Computed values

Crystal & Symmetry & Case & Method & Calculated band gap [eV] \\
\hline
tetragonal Y$_{2}$Si & #140 & - & HSE06 & 0.00 \\
In3Ga2P2As3 & C2 & - & B1WC & 1.07 \\
monoclinic MgRuPb$_{2}$O$_{6}$ & #12 & - & HSE03 & 0.00 \\
trigonal BaLaZn$_{2}$Ge$_{2}$ & #164 & at the lattice parameters of BaLaZn$_{2}$Si$_{2}$ & PBEsol & 0.00 \\
tetragonal CaZnPtGe$_{2}$ & #119 & - & HSE06 & 0.00 \\
tetragonal LuAg$_{2}$ & #139 & - & HSE06 & 0.00 \\
rhombohedral MgCu$_{2}$WO$_{6}$ & #146 & - & LDA+SOC & 0.00 \\
monoclinic NbW$_{4}$Mo & #12 & uniaxial strain ∥ [010]: +3% & r2SCAN & 0.00 \\